Computed values

r²SCAN gives Zr2IrAs in P21/m a unscreened plasma energy of free electrons of 3.38 eV, a least unscreened plasma energy over polarisations of 2.99 eV, a lowest plasmon of 17.39 eV, a sunlight absorbed by an opaque piece of 50 %, a daylight through a 10 nm film of 25 % and a width of hyperbolic range of 0.00 eV.

r²SCAN gives Mg2Ni3Sn in P63/mmc a unscreened plasma energy of free electrons of 3.41 eV, a least unscreened plasma energy over polarisations of 3.03 eV, a lowest plasmon of 14.80 eV, a plasmonic quality −ε1/ε2 at 633 nm of 0.58, a sunlight absorbed by an opaque piece of 37 % and a daylight through a 10 nm film of 35 %.